MgF₂(101) with a LaMg₃(111) overlayer, fit 2; r²SCAN+rVV10 with HSE06 band edges (remark: this method failed a lab check: a barrier's change between two metals on one substrate); electron barrier height 1.65 eV; hole barrier height 7.98 eV
PdGe(101) covered by bcc W(100); r²SCAN+rVV10; interfacial work of separation 4.11 J/m²; shortest interatomic distance across the interface 2.49 angstrom; contact potential across the interface -0.315 eV